Computed values

| Compound | Space group | Theory | Formation energy [eV per atom] |
|---|---|---|---|
| Sr4Ir4AlGaSi2 | I4mm | PBEsol | -0.64 |